| compound | method | remark | enthalpy of activation at 298 K (singlet pathway, from separated reactants) [kJ/mol] |
|---|---|---|---|
| gas-phase protolysis Pt(CH3)2(NH2)Cp + NH3 → Pt(CH3)(NH2)2Cp + CH4 | r²SCAN-D4//ωB97X-D3(BJ) | the same calculation in ωB97M-V missed its lab check on activation energies | 145.2 |